Calculations on Mo3CAs (space group #63) with LDA yield a density of states N(E) averaged over approximately E_F ± 0.4 eV of 0.728 states/eV per atom. With HSE06, we obtain for W substituting for Ag in phi-AgIn2 (space group I4/mcm) (1 in 8) a density of states N(E) averaged over approximately E_F ± 0.4 eV of 0.433 states/eV per atom. Calculations on a neutral Ti vacancy in TiWSi (space group Pnma) (24-atom cell) with r²SCAN-L yield a density of states N(E) averaged over approximately E_F ± 0.4 eV of 0.410 states/eV per atom. With r²SCAN, we obtain for Cd substituting for Al (CdAl) in AlPd3Pt4 (space group #12) (site fraction 1/4) a density of states N(E) averaged over approximately E_F ± 0.4 eV of 0.972 states/eV per atom.